Calculated properties

crystal & symmetry & case & theory & remark & surface energy [J/m²] \\
\hline
tetragonal ZrSiTe & P4/nmm, #129 & (100)-oriented surface, 14.9 Å thick film & GGA-PBE & doubtful: it includes the strain energy of another functional's geometry & 1.3 \\